Calculated properties

| crystal | symmetry | system | functional | E_vac − EF [eV] |
|---|---|---|---|---|
| Pt5Al | C2/m | (110) surface, 10.9 Å film | DFT-r2SCAN | 5.13 |